Calculated properties

Crystal  Case  Theory  Remark  Result
N on O's site with added H near the interface of amorphous HfO2 on amorphous InGa3Zn2O8  2.3 Å into the amorphous InGa3Zn2O8 from interface 1  r2SCAN  one site in one model; includes a wider rearrangement of the stack; its depth differs with its charge; the passivant doesn't stay bonded at the defect; not checked against measurements  energy of reaction for passivation, atoms referenced to H₂ molecules, Fermi energy at midgap of a-InGa₃Zn₂O₈ (negative = exothermic) -1.25 eV
a Si vacancy with added H near the interface of pseudomorphic Si0.75Ge0.25 on Si(001)  3.4 Å into the Si0.75Ge0.25 from interface 1  HSE06  one site in one model; not checked against measurements  E_pass (vs. H₂ molecules, EF at Si₀.₇₅Ge₀.₂₅ midgap, exothermic if negative) -0.60 eV
O vacancy with extra H near the As-terminated In₀.₅Ga₀.₅As(001)/Al₂O₃ interface  2.8 Å into the amorphous Al2O3 from interface 1, the upper As-terminated (001) face of In0.5Ga0.5As against Al2O3  HISS  one site in one model; not checked against measurements  E_pass (vs. H₂ molecules, EF at In₀.₅Ga₀.₅As midgap, exothermic if negative) -0.33 eV
an O vacancy with added H near the interface of amorphous SiO2 on amorphous InGaZnO4  3.1 Å into the amorphous InGaZnO4 from interface 2  HSE06  one site in one model; a lower structure may be missing; the passivant doesn't stay bonded at the defect; an unsure charge correction; its depth differs with its charge; not checked against measurements  energy of reaction for passivation, atoms referenced to H₂ molecules, Fermi energy at midgap of a-InGaZnO₄ (negative = exothermic) -1.62 eV
Mg on Ga's site with added H near the interface of Al2O3 on GaN(0001)  6.2 Å into the GaN from interface 1, the Ga face, (0001), of GaN against Al2O3  HSE06  one site in one model; not checked against measurements  E_pass (vs. H₂ molecules, EF at GaN midgap, exothermic if negative) -0.05 eV
V_O–H complex near the m-HfO₂(001)/a-SiO₂ interface  1.5 Å into the monoclinic HfO2 from interface 1  HISS  one site in one model; the defect moves or rebonds away from this site; the passivant doesn't stay bonded at the defect; its depth differs with its charge; not checked against measurements  passivation reaction energy (negative if exothermic) exchanging atoms with H2 molecules (Fermi level at mid-gap of monoclinic HfO2) -0.10 eV
O dangling bond (back-bonded to two Hf atoms) with added H near the amorphous HfO₂/monolayer WS₂ interface  1.4 Å into the amorphous HfO2 from interface 2  r2SCAN+rVV10  one site in one model; a lower structure may be missing; not checked against measurements  ΔE of passivation with a H₂ molecular reference at EF = E_midgap(1L WS₂), negative = exothermic -1.77 eV
missing nitrogen atom with 2 added hydrogen atoms near the Si(001)/Si₂N₂O interface  0.2 Å into the Si from interface 1  HSE06  one site in one model; the defect moves or rebonds away from this site; the passivant doesn't stay bonded at the defect; not checked against measurements  passivation energy relative to H₂ molecules (negative if exothermic) with the Fermi level at Si midgap -0.63 eV